Calculated properties

We ran PBE on Ca$_{3}$Mn$_{3}$SnGe$_{2}$ (calcium manganese tin germanide) (P4/nmm, No. 129) and found that its mass per unit volume is 4.56 g/cm^3, its ΔE vs. competing phases is 84 meV per atom, its cohesive energy is 3.48 eV per atom and its total density of states (TDOS) at E$_{F}$ is 0.11 per eV per atom.